Formula & Symmetry & Functional & Remark & Energy of mixing from HfSe2 and HfTe2 in the P-3m1 structure [meV/atom] \\
\hline
monoclinic HfTeSe & C2/m, #12 & HSE06+D3(BJ) & doubtful: it includes the strain energy of another functional's geometry & 6.900 \\